DFT results

Gd3TaO7 in Cmcm was studied in DFT (r2SCAN), where its volume per atom equals 13.5 Å³/atom.

CeNi$_{9}$Si$_{2}$ in I4$_{1}$/amd, No. 141 was studied in DFT (r2SCAN), where its mean Bader atomic volume of cerium equals 17.9 Å3, its mean Bader atomic volume of nickel equals 11.6 Å3 and its mean Bader atomic volume of silicon equals 10.7 Å3.

Within DFT (r2SCAN), DyCoSn$_{2}$ in P$\bar{1}$, No. 2 is found to have a zz component of the Co electric-field-gradient tensor in its principal axis system of -2.01 ×10²¹ V/m², a Co quadrupolar asymmetry parameter η$_{Q}$ of 0.28, a magnitude of C$_{Q}$(Co) of 20.5 MHz and a frequency of the uppermost Co NQR line of 4.35 MHz.

La$_{2}$YScS$_{4}$ in P2/m, No. 10 was studied in DFT (r2SCAN), where its average net Bader charge per La atom equals 1.45 e, its average net Bader charge per Y atom equals 1.82 e, its average net Bader charge per Sc atom equals 1.69 e and its average net Bader charge per S atom equals -1.60 e.